Computed values

Compound; Space group; System; Method; Remark; Result
tetragonal ZnF₂; -; p-type carriers; HSE06 with spin–orbit coupling; -; "thermoelectric power at 300 K and a carrier density of 1e+18 cm⁻³ 821 μV K⁻¹; thermoelectric power at 300 K and a carrier density of 1e+19 cm⁻³ 623 μV K⁻¹; thermoelectric power at 300 K and a carrier density of 1e+20 cm⁻³ 425 μV K⁻¹; thermoelectric power at 300 K and a carrier density of 1e+21 cm⁻³ 232 μV K⁻¹"
MgMo₂O₅; Cmcm; -; r²SCAN+U; -; volume per atom 12.6 Å3/atom
NdOBr; P4/nmm; electron carriers; HSE; -; "thermoelectric power at 900 K and a carrier density of 1e+18 cm⁻³ -787 μV K⁻¹; thermoelectric power at 900 K and a carrier density of 1e+19 cm⁻³ -589 μV K⁻¹; thermoelectric power at 900 K and a carrier density of 1e+20 cm⁻³ -395 μV K⁻¹; thermoelectric power at 900 K and a carrier density of 1e+21 cm⁻³ -215 μV K⁻¹"
Sc₂Se₃; Fddd; -; r²SCAN with spin–orbit coupling; The undoped crystal's own electrons and holes change the coefficient by 10 μV/K or more up to 10¹⁸ per cm³ at 900 K, and the second set's often at heavier doping and lower temperature too. Those values hang on the gap, and on giving electrons and holes the same relaxation time. r2SCAN usually makes a gap too narrow. HSE06 gives these bands a gap of 1.30 eV; "intrinsic carrier concentration at 600 K 2.1e+16 cm⁻³; intrinsic carrier concentration at 900 K 6.1e+17 cm⁻³"
ScGa2; Imma; -; r²SCAN; -; "phonon contribution to the Helmholtz free energy (T = 50 K) 30 meV/atom; phonon contribution to the Helmholtz free energy (T = 100 K) 27 meV/atom; phonon contribution to the Helmholtz free energy (T = 200 K) 8 meV/atom; phonon contribution to the Helmholtz free energy (T = 298 K) -22 meV/atom; phonon contribution to the Helmholtz free energy (T = 600 K) -155 meV/atom; phonon contribution to the Helmholtz free energy (T = 1000 K) -392 meV/atom"
Cu₂Ru₃O₈; C2/m; -; PBEsol+U; without LO-TO splitting; highest optical phonon frequency at Γ 723 cm-1
CeEr₃S₆; P2₁/m; temperature: 300 K; r²SCAN; -; "phonon thermal conductivity 3.4 W m⁻¹ K⁻¹; isotopically pure lattice thermal conductivity 3.5 W m⁻¹ K⁻¹; κph with boundary scattering for 100 nm grains 2.3 W m⁻¹ K⁻¹; lattice contribution to the thermal diffusivity 2.1 mm²/s; CV per unit volume 1.65 MJ/(m³ K); heat-capacity-weighted anharmonic phonon linewidth as a percentage of frequency 1.7"
KHS₂O₇; P2₁/c; -; r²SCAN; -; highest polar longitudinal optical phonon frequency 2822 cm-1
CsTbS₂; R3̄m; temperature: 600 K; r²SCAN+rVV10; -; "frequency at which the normalised accumulated lattice thermal conductivity for 100 nm crystallites reaches 50% 56 cm-1; frequency at which the normalised accumulated lattice thermal conductivity for 100 nm crystallites reaches 90% 114 cm-1"
Bi₆ZrO₈(PO₄)₂; C2; -; r²SCAN; signs depend on the cell's orientation; "e14 component of the piezoelectric stress tensor 0.18 C/m²; e16 component of the piezoelectric stress tensor 0.20 C/m²; e21 component of the piezoelectric stress tensor 0.98 C/m²; e22 component of the piezoelectric stress tensor 1.65 C/m²; e23 component of the piezoelectric stress tensor 0.60 C/m²; e25 component of the piezoelectric stress tensor -0.49 C/m²"
Rb₂CuTaS₄; Fddd; -; r²SCAN+rVV10; -; "rms displacement of Rb along the a axis at 298 K 0.161 Å; b-axis RMS displacement of Rb at 298 K 0.155 Å; u_rms,∥c(Rb, 298 K) 0.155 Å; rms displacement of Cu along the a axis at 298 K 0.099 Å; b-axis RMS displacement of Cu at 298 K 0.154 Å; u_rms,∥c(Cu, 298 K) 0.166 Å"
MgAlCrS₄; Imma; -; r²SCAN and PBEsol+U; -; "high-frequency dielectric constant 6.83; lattice contribution to the static dielectric constant 3.97; refractive index (RI) 2.61; birefringence Δn 0.175; reflectivity below the band gap 0.199; electronic dipole polarizability 20.8 Å³ per formula unit"